DFT results

Compound  Theory  Remark  Segregation energy relative to the same defect in bulk NiSi (negative = favourable) [eV]
diffusion of the interstitial N along the (111) twin boundary in MnP-type NiSi  PBEsol  not checked against measurements  -1.19